Computed values

| Formula | Space group | Method | DOS within ~0.4 eV of EF [states/eV per atom] | Hill shear modulus [GPa] | Young's modulus (Voigt–Reuss–Hill average) [GPa] | Stiffness matrix element C11 [GPa] | Stiffness matrix element C12 [GPa] | Stiffness matrix element C13 [GPa] |
|---|---|---|---|---|---|---|---|---|
| Ag2Cr2TiSe6 | P-31m | DFT-PBEsol | 0.275 | 19.15 | 52.69 | 108.6 | 50.05 | 57.52 |